Calculated properties

ωB97X-D3(BJ) predicts that the gas-phase reaction Ru(CH₂CHCH₂)₂(COD) + Al(CH₃)₃ → Ru(CH₂CHCH₂)(CH₃)(COD) + Al(CH₂CHCH₂)(CH₃)₂ (cod: 1,5-cyclooctadiene) has a Ru-C distance (new bond in the first product) of 2.09 Å, a Ru-C Mayer bond order (new bond in the first product) of 0.98, a Hirshfeld charge on the Ru in the first product of 0.46 e, a Al-C distance (new bond in the second product) of 2.00 Å, a Al-C Mayer bond order (new bond in the second product) of 1.48 and a Hirshfeld charge on the Al in the second product of 0.49 e.